{"formula": "CsCl-type GdAl", "sg": "Pm-3m", "experiment": "density 5.937 g/cm³ (cubic, X-ray density)", "xc": "DFT-r2SCAN", "calculated density [g/cm^3]": 6.37, "formation energy ΔE_cp relative to the most competing phases [meV atom⁻¹]": 71, "cohesive energy per atom [eV per atom]": 4.21, "DOS(E_F) [per eV per atom]": 0.20}